{"compound": "gaseous ZnMe(OiPr)", "system": "name: isopropoxo(methyl)zinc", "method": "G0W0@ωB97X-D3(BJ)//ωB97X-D3(BJ)", "remark": "not checked against measurements", "ionization energy of occupied level 14, counted from the highest, degenerate levels grouped [eV]": 22.2, "ionization energy of occupied level 15, counted from the highest, degenerate levels grouped [eV]": 24.2, "ionization energy of occupied level 16, counted from the highest, degenerate levels grouped [eV]": 29.5}
{"compound": "gaseous ZnEt(NMe2)", "system": "name: (dimethylamido)(ethyl)zinc", "method": "G0W0@ωB97X-D3(BJ)//ωB97X-D3(BJ)", "remark": "not checked against measurements", "ionization energy of occupied level 14, counted from the highest, degenerate levels grouped [eV]": 16.6, "ionization energy of occupied level 15, counted from the highest, degenerate levels grouped [eV]": 19.7, "ionization energy of occupied level 16, counted from the highest, degenerate levels grouped [eV]": 20.1, "ionization energy of occupied level 17, counted from the highest, degenerate levels grouped [eV]": 22.5, "ionization energy of occupied level 18, counted from the highest, degenerate levels grouped [eV]": 23.7, "ionization energy of occupied level 19, counted from the highest, degenerate levels grouped [eV]": 26.9}
{"compound": "gaseous AlBr3(py)", "system": "name: tribromo(pyridine)aluminium", "method": "G0W0@ωB97X-D3(BJ)//ωB97X-D3(BJ)", "remark": "not checked against measurements", "ionization energy of occupied level 14, counted from the highest, degenerate levels grouped [eV]": 17.7, "ionization energy of occupied level 15, counted from the highest, degenerate levels grouped [eV]": 19.4, "ionization energy of occupied level 16, counted from the highest, degenerate levels grouped [eV]": 22.1, "ionization energy of occupied level 17, counted from the highest, degenerate levels grouped [eV]": 23.2, "ionization energy of occupied level 18, counted from the highest, degenerate levels grouped [eV]": 25.8, "ionization energy of occupied level 19, counted from the highest, degenerate levels grouped [eV]": 26.7}
{"compound": "gaseous Zn(allyl)Me", "system": "name: (allyl)(methyl)zinc", "method": "G0W0@ωB97X-D3(BJ)//ωB97X-D3(BJ)", "remark": "not checked against measurements", "ionization energy of occupied level 14, counted from the highest, degenerate levels grouped [eV]": 21.7, "ionization energy of occupied level 15, counted from the highest, degenerate levels grouped [eV]": 24.5}
{"compound": "gaseous SnCl2(py)", "system": "name: dichloro(pyridine)tin", "method": "G0W0@ωB97X-D3(BJ)//ωB97X-D3(BJ)", "remark": "not checked against measurements", "ionization energy of occupied level 14, counted from the highest, degenerate levels grouped [eV]": 17.2, "ionization energy of occupied level 15, counted from the highest, degenerate levels grouped [eV]": 17.3, "ionization energy of occupied level 16, counted from the highest, degenerate levels grouped [eV]": 18.9, "ionization energy of occupied level 17, counted from the highest, degenerate levels grouped [eV]": 21.6, "ionization energy of occupied level 18, counted from the highest, degenerate levels grouped [eV]": 23.2, "ionization energy of occupied level 19, counted from the highest, degenerate levels grouped [eV]": 23.6}
{"compound": "gaseous AlH(NEtMe2)", "system": "name: (ethyldimethylamine)hydridoaluminium", "method": "G0W0@ωB97X-D3(BJ)//ωB97X-D3(BJ)", "remark": "not checked against measurements", "ionization energy of occupied level 14, counted from the highest, degenerate levels grouped [eV]": 22.1, "ionization energy of occupied level 15, counted from the highest, degenerate levels grouped [eV]": 23.7, "ionization energy of occupied level 16, counted from the highest, degenerate levels grouped [eV]": 24.9, "ionization energy of occupied level 17, counted from the highest, degenerate levels grouped [eV]": 29.6}
{"compound": "gaseous SbCl2(OiPr)", "system": "name: dichloro(isopropoxo)antimony", "method": "G0W0@ωB97X-D3(BJ)//ωB97X-D3(BJ)", "remark": "not checked against measurements", "ionization energy of occupied level 14, counted from the highest, degenerate levels grouped [eV]": 16.2, "ionization energy of occupied level 15, counted from the highest, degenerate levels grouped [eV]": 18.4, "ionization energy of occupied level 16, counted from the highest, degenerate levels grouped [eV]": 19.7, "ionization energy of occupied level 17, counted from the highest, degenerate levels grouped [eV]": 22.6, "ionization energy of occupied level 18, counted from the highest, degenerate levels grouped [eV]": 24.6, "ionization energy of occupied level 19, counted from the highest, degenerate levels grouped [eV]": 24.7}
{"compound": "gaseous ZnH(OSiMe3)", "system": "name: hydrido(trimethylsiloxo)zinc", "method": "G0W0@ωB97X-D3(BJ)//ωB97X-D3(BJ)", "remark": "not checked against measurements", "ionization energy of occupied level 14, counted from the highest, degenerate levels grouped [eV]": 22.7, "ionization energy of occupied level 15, counted from the highest, degenerate levels grouped [eV]": 28.9}
{"compound": "gaseous SbMe2(iPr)", "system": "name: isopropyldimethylantimony", "method": "G0W0@ωB97X-D3(BJ)//ωB97X-D3(BJ)", "remark": "not checked against measurements", "ionization energy of occupied level 14, counted from the highest, degenerate levels grouped [eV]": 22.5, "ionization energy of occupied level 15, counted from the highest, degenerate levels grouped [eV]": 24.7}
{"compound": "gaseous AlBr3(SMe2)", "system": "name: tribromo(dimethyl sulfide)aluminium", "method": "G0W0@ωB97X-D3(BJ)//ωB97X-D3(BJ)", "remark": "not checked against measurements", "ionization energy of occupied level 14, counted from the highest, degenerate levels grouped [eV]": 23.5, "ionization energy of occupied level 15, counted from the highest, degenerate levels grouped [eV]": 24.1, "ionization energy of occupied level 16, counted from the highest, degenerate levels grouped [eV]": 26.6}
{"compound": "gaseous InCl3(NMe3)", "system": "name: trichloro(trimethylamine)indium", "method": "G0W0@ωB97X-D3(BJ)//ωB97X-D3(BJ)", "remark": "not checked against measurements", "ionization energy of occupied level 14, counted from the highest, degenerate levels grouped [eV]": 24.2, "ionization energy of occupied level 15, counted from the highest, degenerate levels grouped [eV]": 24.3, "ionization energy of occupied level 16, counted from the highest, degenerate levels grouped [eV]": 25.2, "ionization energy of occupied level 17, counted from the highest, degenerate levels grouped [eV]": 25.4, "ionization energy of occupied level 18, counted from the highest, degenerate levels grouped [eV]": 25.6, "ionization energy of occupied level 19, counted from the highest, degenerate levels grouped [eV]": 30.4}